First-principles data

formula	case	functional	remark	¹⁷O NMR quadrupolar coupling parameter C_Q [MHz]	electric-field-gradient (EFG) asymmetry η
low-density amorphous InGaZnO$_{4}$ (5.53 g/cm³)	O atom (bonded to 4 In; 3.12 Å from the defect) at interstitial H (charge -1; as H on metal; nearest metals Zn at 1.7 Å, In at 1.9 Å, Zn at 3.0 Å, Ga at 3.3 Å and Ga at 3.5 Å)	r²SCAN	such values missed their lab check; a learned potential made the glass; usually not the lowest form at this charge	3.10	0.49